We ran HSE06 hybrid DFT on trigonal Pu2LiBr6 [P-31m] and found that its calculated least direct gap is 0.29 eV.